{"formula": "monoclinic ScOF", "sg": "P2_1/c", "xc": "r²SCAN, of the electrons alone, at long wavelengths", "refractive index": 1.873, "n_max − n_min": 0.181}
{"formula": "AgAuS", "sg": "Fddd", "xc": "r²SCAN, of the electrons alone, at long wavelengths", "refractive index": 3.004, "n_max − n_min": 0.141}
{"formula": "NaCu3O2", "sg": "R-3m", "xc": "r²SCAN, of the electrons alone, at long wavelengths", "refractive index": 2.330, "n_max − n_min": 0.030}
{"formula": "double perovskite Cs2NaLuBr6", "xc": "r²SCAN, of the electrons alone, at long wavelengths", "refractive index": 1.710, "n_max − n_min": 0.000}
{"formula": "(H3O)LiSO4", "sg": "P1", "xc": "r²SCAN, of the electrons alone, at long wavelengths", "refractive index": 1.477, "n_max − n_min": 0.038}
{"formula": "Ra2PdZrO6", "sg": "Fm-3m", "xc": "r²SCAN, of the electrons alone, at long wavelengths", "refractive index": 2.612, "n_max − n_min": 0.000}
{"formula": "MgBeF4", "sg": "I-4", "xc": "r²SCAN, of the electrons alone, at long wavelengths", "refractive index": 1.219, "n_max − n_min": 0.001}
{"formula": "La17Sc15O48", "sg": "P-1", "xc": "r²SCAN, of the electrons alone, at long wavelengths", "refractive index": 2.146, "n_max − n_min": 0.043}